Calculated properties

According to MS0, Mg3Sc4Rh (space group P4/mmm) (remark: doubtful: a missing or small moment may come from starting with too little spin, or none) has a maximum local spin moment of 0.000 Bohr magnetons.
According to GAM, a neutral Br interstitial in Rb2NaScBr6 (space group I4/m) (30-atom cell) has a total spin magnetic moment of the cell of 1 Bohr magnetons and a maximum local spin moment of 0.295 Bohr magnetons.
At the rev-vdW-DF2 level, Te substituting for Mo in cubic perovskite BaMoO3 (space group Pm-3m) (25% Te) (remark: doubtful: the cell's symmetry or starting geometry may have kept it from a lower structure) shows a N(E) within ~0.4 eV of EF of 0.365 states/eV per atom.
At the BEEF-vdW level, a 2D form of Cl6 Hg1 Ir1 (space group C2) (2-layer) shows a workfunction of 7.2 eV.